First-principles data

Si3Ge:Tl (P-4m2, 12.5% of Ge sites, [Tl] = 1.5×10²¹ cm⁻³), neutral dopants arranged periodically in an ordered alloy, fixed undoped r2SCAN cell, without spin-orbit interaction | r²SCAN (remark: not checked against measurements) | VBM position above EF in the charged, jellium-compensated undoped cell with the same hole count 0.428 eV
AlAs (F-43m) with C on 6.25% of the As sites (1.4×10²¹ cm⁻³), periodic array of neutral dopants, at the undoped r2SCAN lattice, no spin-orbit coupling | HSE06 on r²SCAN geometries (remark: not checked against measurements) | VBM position above EF in the charged, jellium-compensated undoped cell with the same hole count 0.241 eV